DFT results

optB88-vdW//rev-vdW-DF2 gives the reaction RhCl(CO)2* + Si* → Rh(CO)2* + SiCl* on Si-terminated MnP-type RhSi(011) (axes b < a < c) (remark: the same calculation in rev-vdW-DF2 missed its lab check) an activation energy relative to the separately adsorbed reactants of 0.73 eV. transition-state theory on optB88-vdW//r2SCAN+rVV10 (no better than guessing on published processes) gives the initial uptake of HfCl4 after the inhibitor (dimethylamino)trimethylsilane (100 Pa; a full layer wherever it stays) on bare TiN(100) versus amorphous SiO2 with 4.1 OH per nm² (gas-phase precursor at a pressure of 10 Pa) (remark: r2SCAN+rVV10 missed its lab check on sticking probabilities; first steps on ideal surfaces, not a film's selectivity; one patch of a glass that a learned potential made; the slab has a lower form; this approach missed its lab check on selectivity; uptake on SiO2 may be too high; uptake on TiN(100) may be too high) a log₁₀ of the uptake-rate ratio of TiN(100) to SiO2 at 150 °C of 12.7 and a log₁₀ of the uptake-rate ratio of TiN(100) to SiO2 at 250 °C of 11.2. harmonic transition-state theory on RPBE//rev-vdW-DF2 gives *BH3 + *F → *BH2 + *HF on Mo(321) a log10 of the forward rate constant in site⁻¹ s⁻¹ at 200 °C and unit coverages of -4.5, a log10 of the forward rate constant in site⁻¹ s⁻¹ at 300 °C and unit coverages of -1.4, a log10 of the forward rate constant in site⁻¹ s⁻¹ at 400 °C and unit coverages of 0.8 and a common logarithm of the rate constant of the back reaction in s⁻¹ per site, at 300 °C and unit coverages of 10.0. transition-state theory on rev-vdW-DF2//r2SCAN+rVV10 predicts that the ligand transfer F* + SOCl2 → Cl* + SOFCl, which hands Cl to a top In atom (originally bonded to 3 O and 3 F) on F-terminated bixbyite In2O3(111) (3.4 F nm⁻²) (periodic surface cell, 1.78 nm² in area) (remark: r2SCAN+rVV10 missed its lab check on barriers; a higher saddle may lie on the way; the barrier may be largely the molecule's release from another site; the products lie above the transition state) has a log10 of the rate of passing over the activation barrier in s⁻¹ per available site, gas reactant at 1 Torr, 150 °C of -6.8, a log10 of the rate of passing over the activation barrier in s⁻¹ per available site, gas reactant at 1 Torr, 250 °C of -5.4, a log10 of the rate of passing over the activation barrier in s⁻¹ per available site, gas reactant at 1 Torr, 350 °C of -4.5, a log10 of the kinetic constant in s⁻¹ for the adsorbed molecule passing over the barrier at 150 °C of -2.4, a log10 of the kinetic constant in s⁻¹ for the adsorbed molecule passing over the barrier at 250 °C of 0.4 and a log10 of the kinetic constant in s⁻¹ for the adsorbed molecule passing over the barrier at 350 °C of 2.4.